Calculated properties

According to HSE06, CaLu2Ag2S5 in Cm has a theoretical lowest direct bandgap of 2.77 eV.
According to r2SCAN, Rb2Hg(SeO3)2 in R-3m has a theoretical density of 5.37 g/cm^3, a formation energy ΔEcp relative to the most competing phases of 10 meV/atom and an E_coh per atom of 3.39 eV per atom.